DFT results

formula  space group  method  remark  maximum zone-center phonon frequency (no LO-TO splitting) [cm⁻¹]
W2CoPt  Pmm2  PET-OMat-S (machine-learned potential)  without LO-TO splitting  192